DFT results

1. SnPtS4 (P3m1), superlattice with 2/2 periodicity: LDA (remark: doubtful: it includes the strain energy of another functional's geometry) formation energy from the elements -0.5 eV/atom
2. FrTl2TaO4 (I-42m): PET-MAD-S 1.6 (machine-learned potential) G_Hill 3.57 GPa, Young's modulus (Voigt–Reuss–Hill average) 10.37 GPa, stiffness matrix element C11 65.51 GPa, stiffness matrix element C12 35.86 GPa, stiffness matrix element C13 27.29 GPa, stiffness matrix element C33 39.76 GPa
3. VMn3Ge2C2 (P3m1): PBEsol+DMFT maximum long-time d-shell magnetic moment in the paramagnetic phase 1.685 Bohr magnetons, max. d-shell μ_inst 2.433 Bohr magnetons
4. Cs2ZnO2 (I4/mmm): PBEsol+D3(BJ) mean atomic volume 24 Å³ per atom
5. InGa2AlSb4 (P-42m), biaxially strained by +2% in the (001) plane, cell otherwise fixed: CAM-B3LYP theoretical minimum direct band gap 2.458 eV, strain energy 8.618 meV atom⁻¹, ⟨σ_∥⟩ (tension positive) 2.297 GPa
6. NbGe2 (niobium digermanide) (I4/mmm): LDA near-Fermi-level density of states (DOS, window half-width ≈ 0.2 eV) 0.305 states/eV per atom, average band velocity magnitude at E_F 6.961 10⁵ m/s
7. h-zirconium ruthenium phosphide: WC (remark: doubtful: the average over energy may be far from the value at the Fermi level itself, and can even change the other way) near-Fermi-level density of states (DOS, window half-width ≈ 0.2 eV) 0.649 states/eV per atom
8. Cs2CdS2 (Ibam), +1.6% (010) biaxial strain: HSE06 theoretical bandgap energy 3.2 eV
9. Ir7In (Fm-3m): PET-MAD-S 1.6 (machine-learned potential) (remark: without LO-TO splitting) top zone-centre optical mode 228 cm⁻¹
10. TiTa2Ir (P42/mmc): PBEsol stiffness matrix element C33 427.6 GPa, stiffness matrix element C44 87.14 GPa, ν (Hill average) 0.298, polycrystalline P-wave velocity 4.996 km s⁻¹, polycrystalline transverse sound velocity 2.679 km s⁻¹, Debye temperature (elastic) 351.7 K
11. BaVNiP2 (I-4m2): r2SCAN formation energy from the elements -1.0 eV/atom
12. MgLa2Hg3 (P4/mmm): PBEsol formation energy from the elements -0.5 eV/atom
13. Ta3Mo3Ge2Si (P-62m): PBEsol near-Fermi-level density of states (DOS, window half-width ≈ 0.2 eV) 0.350 states/eV per atom, G_Hill 119.0 GPa, Young's modulus (Voigt–Reuss–Hill average) 305.8 GPa, stiffness matrix element C11 393.1 GPa, stiffness matrix element C12 166.5 GPa, stiffness matrix element C13 168.2 GPa
14. LaYCuGe (Amm2): PET-MAD-S 1.6 (machine-learned potential) lowest optical phonon frequency at Γ (imaginary shown as negative) 92.85 cm⁻¹
15. rhombohedral BiAlO3 (R3c), +2.25% shear strain between [1-100] and [11-20]: HSE06 theoretical bandgap energy 4.0 eV
16. In2AlPTe3 (Cm): HSE06 mean atomic volume 31 Å³ per atom
17. CuAg3Si2Se6 (P1), at 1 GPa: r2SCAN mean atomic volume 23 Å³ per atom
18. CsZn4BiAs2 (P4/mmm): HSE06 mean atomic volume 26 Å³ per atom
19. Ru2NiAl3 (Cmmm), lattice parameters set to Ru2PtAl3 values: HSE06 near-Fermi-level density of states (DOS, window half-width ≈ 0.2 eV) 0.178 states/eV per atom
20. Be3ZnS3Te (R3m): r2SCAN mean atomic volume 18 Å³ per atom
21. Al3GaS4Se2 (Cm), lattice parameters set to Al3InS4Se2 values: PBEsol lowest optical phonon frequency at Γ (imaginary shown as negative) 50.95 cm⁻¹
22. Pd3FeAg2 (P4/mmm): PBEsol (remark: doubtful: it relaxed to a cell whose proportions differ from the given one's by over 8%) stiffness matrix element C13 143.7 GPa, stiffness matrix element C33 209.6 GPa, stiffness matrix element C44 80.88 GPa, largest local magnetic moment (spin contribution) 3.094 Bohr magnetons, ν (Hill average) 0.350, polycrystalline P-wave velocity 4.624 km s⁻¹
23. In2Ga2AlAs5 (I-4m2), biaxially strained by +1.6% in the (001) plane, cell otherwise fixed: PET-OMat-S (machine-learned potential) strain energy 5.012 meV atom⁻¹, ⟨σ_∥⟩ (tension positive) 1.864 GPa
24. InScO2 (R-3m): HSE06 lowest optical phonon frequency at Γ (imaginary shown as negative) 115.4 cm⁻¹